Calculated properties

Sc3AlO6 (R-3), along: 0 0 1
functional: GGA-PBEsol
ideal tensile strength: 26.4 GPa
tensile strain at the peak stress: 16 %